Calculated properties

polar orthorhombic (Pca21) ZrO2 with Ga on 6.25% of the cation sites and compensating vacancies on 1.56% of the O sites, (001) film at -2% biaxial strain, one quasi-random Zr30Ga2O63 cell, uniform polarization reversal with the polar and spacer layers swapping roles by r2SCAN+rVV10 → mean anion shift relative to the cation sublattice 0.504 Å, effective charge of an anion over its travel -2.05 e
monoclinic HfO2(-111) ALD starting surface with 2.3 terminal hydroxyls and 2.3 bridging hydroxyls (OH) per nm², reaction O-Zr(C5H5)(NMe2)2* + H2O → O-Zr(C5H5)(NMe2)(OH)* + HNMe2 (co-reactant's ligand exchange; following O-H* + ZrCp(NMe2)3 → O-Zr(C5H5)(NMe2)2* + HNMe2; the grafted Zr is bonded to two O of the surface), 1.31 nm² surface cell by ωB97M-V//r2SCAN+rVV10 (remark: r2SCAN+rVV10 missed its lab check on barriers; a higher saddle may lie on the way; the barrier may be largely the molecule's release from another site) → activation energy from the adsorbed state 2.25 eV, TS energy vs. separated reactants 0.91 eV, reverse barrier height with respect to the products in their adsorbed state 0.92 eV
S on N's site with added H near the interface of Al2O3 on GaN(0001), 4.1 Å inside GaN from interface 1, Al2O3/GaN on the (0001) Ga face by HISS (remark: one site in one model; its depth differs with its charge; not checked against measurements) → binding energy with respect to free atomic hydrogen (positive if favorable) for a Fermi level at the GaN valence band edge 4.03 eV, H binding energy Eb (free-atom reference, positive if bound, EF at GaN midgap) 2.00 eV
sublimation 1/2 Pb2(hmds)2(OiPr)2(s) → PbC9H25NOSi2(g), molecular crystal, space group P-1, Z = 1 in the primitive cell by rev-vdW-DF2 (remark: this method missed its lab check on differences between like compounds; probably too high, as the crystal has no thermal expansion or disorder) → S_gas − S_solid at 298 K and 1 bar 244 J/(mol K)
restructured clean β-Si3N4(0001) after N-to-Br exchange of 2.7 N nm⁻² at 3 Br per N removed, 1.50 nm² surface cell by r2SCAN+rVV10 (remark: a rebuilt layer, which a real surface needn't reach) → Bader charge before modification (mean), lifted surface Si bonded to 3 added Br 3.05 e, mean Bader charge on the modified surface, lifted Si bonded to 3 added Br 2.86 e, Si–N bond length before modification, averaged over the intact back bonds of raised surface Si bonded to 3 added Br 1.697 Å, mean d(Si–N) of intact back bonds after modification (lifted surface Si bearing 3 added Br) 1.711 Å
dissociation of SiBrI3* into SiI3* and Br* on Si-terminated hexagonal MoSi2(10-11) by optB88-vdW//rev-vdW-DF2 (remark: the same calculation in rev-vdW-DF2 missed its lab check) → activation energy from the adsorbed reactant 0.71 eV, saddle-point energy with respect to the gaseous reactant -0.15 eV
a-In-Zn-O (cation ratio In:Zn = 2:1), O atom (bonded to 4 In; 3.82 Å from the defect) at interstitial H (charge +1; as a hydroxyl; nearest metals Zn at 2.4 Å, In at 2.6 Å, In at 2.7 Å, In at 2.7 Å and Zn at 3.0 Å) by LAK on r2SCAN geometries (remark: such values missed their lab check; a learned potential made the glass; includes a lasting rearrangement of the glass; the sign means little, as η is near 1) → ¹⁷O QCC (C_Q) -1.33 MHz
interstitial O atom in the vicinity of the a-HfO2/a-InGa3Zn2O8 interface, 2.5 Å into amorphous HfO2 from interface 1, bonded to 2 Hf + 1 O at charge +2 and to 3 Hf + 1 Zn at charge -2 by HSE (remark: one site in one model; a metastable level; the defect moves or rebonds away from this site; this method missed its lab check) → E(0/-1) − EV, with EV of amorphous HfO2 2.29 eV, E_CBM(a-HfO2) − ε(0/-1) 3.27 eV
near-interface H interstitial in Si3N4/Si(111), d = 0.1 Å from interface 2 into the a-Si3N4, q = +1: bonded to 1 N, q = -1: bonded to 1 Si, Fermi level at the valence-band maximum of Si, relative to H2 molecules by HSE (remark: one site in one model; not checked against measurements) → formation energy of the +1 charge state 0.01 eV, formation energy of the 0 charge state 0.63 eV, formation energy of the -1 charge state 1.30 eV
Br-Si(100)(2×1) with one Si-Br bond on each dimer atom, recoil ejection of Si from the surface, Si launched straight out along the surface normal, 4×Si-Si bonds, 3.31 Å under the highest atom, A = 1.18 nm², T = 0 K by HSE06 on r2SCAN geometries (remark: the same calculation in r2SCAN missed its lab check on differences between elements' cohesive energies) → unrelaxed removal energy of neutral Si (all atoms fixed) 9.00 eV
V_As+2F defect near the interface of Al2O3 on GaAs(001) with an As-terminated surface, top interface Al2O3/GaAs(001) with As termination, no. 1, 0.7 Å on the GaAs side by HSE (remark: one site in one model) → total spin magnetisation in charge state 0 1 Bohr magnetons, Hirshfeld spin on the main spin-bearing atom, As, q = 0 0.64 Bohr magnetons
Ge(111):H (1 H per top Ge), etch step (*Ge)SiH3 + HF(g) → *GeH + SiH3F(g) (HF breaking the last Si-Ge back bond), 1.25 nm² surface cell by rev-vdW-DF2//r2SCAN+rVV10 (remark: r2SCAN+rVV10 missed its lab check on barriers) → activation energy from the adsorbed state 1.39 eV, ETS (relative to separated reactants) 1.22 eV, energy barrier for the back reaction from the adsorbed product complex 2.06 eV
amorphous In-Ga-Zn oxide (In:Ga:Zn = 3:2:1), Ga atom (bonded to 4 O; 3.14 Å from the defect) at an O vacancy holding two H (charge 0; as two H on metals; the missing O was bonded to 2 In and 1 Ga; nearest metals Ga at 2.0 Å, In at 2.0 Å, In at 2.2 Å, Ga at 3.2 Å and Ga at 3.4 Å) by LAK on r2SCAN geometries (remark: such values missed their lab check; a learned potential made the glass) → ⁷¹Ga NMR quadrupolar coupling parameter C_Q -21.3 MHz
rutile (TiO2), Ti vacancy, spin state with total moment 0 μB for defect charge -2 and 1 μB for defect charge -3, metastable form of the defect at charge -3 by HSE (remark: one charge is never the lowest (negative U); an unsure charge correction; depends on the cell's size; the host also self-traps holes; from an extrapolated curve; such barriers missed their lab check, and real ones can be far lower) → Marcus barrier for hole capture in charge state -3 1.40 eV
aqueous-phase [Zr(C6H12NO3)(OH)(H2O)], distorted octahedral, singlet, ligand bound by 3 alcohol O and 1 amine N; ligand, in any protonation state: triethanolamine by ωB97M-V/SMD//B3LYP-D4 with no outer waters → lowest Wiberg bond order from Zr to the ligand's alcohol O 0.76, highest Wiberg bond order from Zr to the ligand's alcohol O 0.77, Wiberg bond index (WBI) for Zr–N(amine) 0.22, WBI of the Zr–O(hydroxide) bond 0.84, Wiberg bond index between zirconium and the aqua ligand 0.26
KNbO3 crystallized in a perovskite lattice, (111) epitaxial film at a biaxial misfit strain of -2%, R3m phase, pseudocubic axes chosen so that a ≤ b ≤ c by r2SCAN+rVV10 (remark: not checked against measurements; the cell is polar, so this may be a frozen ferroelectric's response) → polarization estimated from nominal ionic charges 23.7 μC/cm²
a-Ga-Zn-O (cation ratio Ga:Zn = 1:5), O atom (bonded to 4 Zn; 3.09 Å from the defect) at interstitial H (charge -1; as H on metal; nearest metals Zn at 1.6 Å, Ga at 2.6 Å, Zn at 2.7 Å, Zn at 3.0 Å and Ga at 3.0 Å) by LAK on r2SCAN geometries (remark: such values missed their lab check; a learned potential made the glass; usually not the lowest form at this charge; includes a lasting rearrangement of the glass; the sign means little, as η is near 1) → ¹⁷O QCC (C_Q) 1.27 MHz
GaN, complex of a Cd-on-Ga substitution and an Al-on-Ga substitution, charge 0, spin 1/2, about Cs symmetry, nucleus: Al with 4 N at 1.85 to 1.91 Å, part of the defect, 3.38 Å from the atom with the most spin by DD-PBE0 on HSE06 geometries (remark: the isotropic part lacks core polarization) → isotropic component of the aluminum-27 hyperfine interaction -2.34 MHz, ²⁷Al dipolar hyperfine coupling b (A∥ = a_iso + 2b) -0.31 MHz
α-Al2O3, W-on-Al substitution, spin magnetic moments of 2 and 1 μB in charge states -1 and -2, respectively by r²SCAN (remark: one charge is never the lowest (negative U); one charge would lose its carrier to a band; a lower state was found) → configuration coordinate displacement ΔQ for the -1/-2 transition 5.66 amu^½ Å, peak atomic displacement for the -1/-2 charge-state pair 0.55 Å
InP(110) (clean surface), C atom (bonded to 3 H and Si; one of 3 alike) of intact adsorbed SiMe3Cl, surface concentration Γ = 0.68 nm⁻² by r2SCAN ΔSCF on r2SCAN+rVV10 geometries (remark: its lab check passed, but had no case like this) → BE(C 1s) relative to E_vac of the surface prior to adsorption (single-line experimental calibration) 289.88 eV
amorphous mixed oxide of indium, gallium and zinc in the atomic proportions 2:1:3, O atom (bonded to 2 In and 1 Zn; 2.68 Å from the defect) at an O vacancy (charge +2; the missing O was bonded to 3 In and 1 Zn; nearest metals In at 2.1 Å, In at 2.4 Å, In at 2.7 Å, Zn at 2.8 Å and Zn at 3.4 Å) by HSE06 on r2SCAN geometries (remark: such values missed their lab check; a learned potential made the glass; includes a lasting rearrangement of the glass) → ¹⁷O QCC (C_Q) 5.18 MHz
the aqueous cleavage of the Si-N bond of Si(NH2)(OH)2-NHSiH3 (a cluster model of silicon nitride) by H2PO4⁻, 3 further explicit waters, etchant at 1 mol/L, associative path by ωB97M-V/SMD//B3LYP-D4 (remark: this method missed its lab check) → electronic energy of the product complex relative to the isolated reactants -87.3 kJ/mol
interstitial H near the interface of amorphous HfO2 on amorphous SiO2, 0.1 Å into the amorphous HfO2 from interface 1, bonded to 1 O at charge +1, bonded to 1 Si at charge -1, Fermi level at the VBM of amorphous HfO2, against H2 molecules by HISS (remark: one site in one model; includes a wider rearrangement of the stack; not converged with the cell's size; not checked against measurements) → formation energy of the -1 charge state 4.93 eV
bare Ru(0001) surface, band of the antisymmetric Ga-C stretch of CH3 bonded to Ga (one mode per cell) at the reacting site after the step GaMe3 → GaMe2* + Me*, cell area 1.0 nm² by rev-vdW-DF2 (remark: not checked against measurements; the product may have lower forms) → surface-normal component of the infrared intensity per cell 0.3 km/mol
a-Ga-Zn-O (cation ratio Ga:Zn = 1:1), Zn atom (bonded to 4 O; 2.53 Å from the defect) (the lower in coupling of 2 such) at an O vacancy holding two H (charge +2; as one H on metal and a hydroxyl; the missing O was bonded to 1 Ga and 2 Zn; nearest metals Ga at 1.7 Å, Zn at 2.1 Å, Zn at 2.1 Å, Zn at 2.9 Å and Zn at 3.8 Å) by HSE06 on r2SCAN geometries (remark: such values missed their lab check; a learned potential made the glass) → nuclear quadrupole coupling constant C_Q of ⁶⁷Zn -30.4 MHz
ZrSiO4 (I41/amd, #141), P-on-Si substitution, charge -2, spin 1/2, about C1 symmetry, nucleus: P with 3 O at 1.65 to 1.83 Å and 1 Si at 2.45 Å, part of the defect and with the most spin by r2SCAN on HSE06 geometries (remark: this charge is never the stable one; the isotropic part lacks core polarization) → isotropic component of the phosphorus-31 hyperfine tensor 1813 MHz, b(³¹P) (A∥ = a + 2b) 176 MHz
gaseous Si(NEt2), name: (diethylamido)silicon by G0W0@ωB97X-D3(BJ)//ωB97X-D3(BJ) (remark: not checked against measurements) → ionisation energy of occupied level 13, counted from the highest, degenerate levels grouped 16.4 eV, ionisation energy of occupied level 14, counted from the highest, degenerate levels grouped 17.3 eV, ionisation energy of occupied level 15, counted from the highest, degenerate levels grouped 19.4 eV, ionisation energy of occupied level 16, counted from the highest, degenerate levels grouped 21.2 eV, ionisation energy of occupied level 17, counted from the highest, degenerate levels grouped 23.4 eV, ionisation energy of occupied level 18, counted from the highest, degenerate levels grouped 24.5 eV
reaction Ir(cod)(Cp)* → Ir(Cp)* + cod* on Ir(211) precovered with 7.7 O per nm², 1.82 nm² cell, cod: 1,5-cyclooctadiene by rev-vdW-DF2 (remark: this method missed its lab check on clean surfaces' barriers; any barrier to entering the layer is left out) → saddle-point energy with respect to the gaseous reactant -0.24 eV
ZnO, Tc-on-Zn substitution, defect charge +1, total spin 2, approximate point group Cs by r2SCAN on HSE06 geometries → net spin magnetization summed over all O sites 0.70 electrons, net spin magnetization summed over all Tc sites 3.17 electrons, net spin magnetization summed over all Zn sites 0.13 electrons
Ru(CO)5 adsorbed on Al-terminated RuAl(100) precovered with 5.0 C2H5 per nm², 1.61 nm² cell by optB88-vdW//rev-vdW-DF2 (remark: a rough estimate, and no saddle) → energy barrier for the molecule to penetrate the adlayer, relative to the gas phase 0.69 eV
amorphous hydrogenated carbon (a-C:H) containing 36 at.% hydrogen (C96H54 model), reaction C=C + HBr → C(Br)-CH of one molecule with one C=C bond, at one 1.34 Å bond picked as typical, with the attacked C bonded to 1 H and 2 C, and the double bond's other C to 3 C at angles of 114° and 123° to the bond by PBE0-D3(BJ) on r2SCAN+rVV10 geometries (remark: barely checked against measurements; the glass is a bond-switching model; probably about 0.2 eV too low, to judge by coupled cluster on molecules; the highest of 2 saddles) → relative TS energy ΔETS (w.r.t. the gas-phase reactant and guest-free glass) 1.60 eV
CoSi2(111) without adsorbates, its outer trilayer consisting of one Co plane between two Si planes, C atom (bonded to 3 H and N; C-N 1.49 Å; one of 5 alike) of intact adsorbed Al(NMe2)3, surface concentration Γ = 0.91 nm⁻² by RPBE ΔSCF on r2SCAN+rVV10 geometries (remark: its lab check passed, but had no case like this) → BE(C 1s) relative to the Fermi edge with single-line experimental calibration 285.45 eV